When Cs2NaInBi2 (space group Ibam) is calculated with Boltzmann equation in r2SCAN+rVV10, the wave-like tunneling fraction of the lattice thermal conductivity at 300 K from r2SCAN with van der Waals corrections is 6.00 %, the max-to-min anisotropy ratio of the phonon thermal conductivity at 300 K from r²SCAN BTE calculations is 2.69, the lowest directional κ$_L$ at 300 K (r2SCAN, phonon BTE) is 0.51 W/(m·K), the mean relative phonon linewidth at 300 K (dispersion-corrected r2SCAN) is 2.0 % and the orientation-averaged phonon thermal conductivity at 300 K from r²SCAN Boltzmann transport calculations is 0.94 W/(m·K).